Task: estimate the DFT-HSE06 result for Ni on Mg's site in MgO in Fm-3m (charge -1, spin 1/2, about D2h symmetry, nucleus: Mg with 6 O at 1.99 to 2.12 Å, 4.23 Å from the atom with the most spin, mean of 2 alike) (remark: the isotropic part lacks core polarization).
Answer: isotropic ²⁵Mg hyperfine coupling a -0.53 MHz and axial ²⁵Mg hyperfine coupling b (A∥ = a + 2b) -0.10 MHz